Simulation summary

Ag2HfCl6 (space group R-3, No. 148) / DSH / calculated band gap 5.93 eV
K2ThBr6 (space group P-31m, No. 162) / HSEsol (remark: doubtful: the step to a band edge, which was taken from another method's bands, may not hold here) / calculated band gap 5.53 eV
Pd2PtSn (space group P4/mmm, No. 123), -4.5% biaxial strain in the (001) plane, other dimensions held / HISS / calculated band gap 0.00 eV
Eu3CaMg2 (space group P4/mmm, No. 123) / DFT (PBEsol) / calculated band gap 0.00 eV